Calculated properties

AuGa2 on InAlAs2(001) by r²SCAN -> interfacial energy γ 0.530 J m-2
Pd2Si on ZnSe(110) by r²SCAN -> interfacial energy γ 1.31 J m-2
CoAl on AlP(001) by r²SCAN -> interfacial energy γ 1.46 J m-2
YSi on CdS(000-1) by r²SCAN -> interfacial energy γ -2.01 J m-2